crystal, space group, functional, shear modulus μ [GPa], modulus of elasticity [GPa], Poisson's ratio σ, volumetric mass density [g/cc], bulk modulus [GPa], elastic anisotropy index Aᵁ, lab value
Ti6Sr2O11N2, "Cm, No. 8", DFT-r2SCAN, 64.4, 168, 0.30, 4.23, 134, 0.84, -
silver palladium fluoride Ag2PdF5, "Immm, No. 71", DFT-r2SCAN, 15.8, 43.9, 0.39, 6.14, 61.1, 5.6, -
PtSrTeO6, "P312, No. 149", DFT-r2SCAN, 47.9, 125, 0.31, 6.56, 98.0, 0.76, -
K4P4O12·2H2O, "P-1, No. 2", DFT-r2SCAN, 10.5, 27.7, 0.33, 2.30, 26.0, 0.45, K4P4O12(H2O)2 (amorphous): density 2.264 g/cm³ (287.65 K)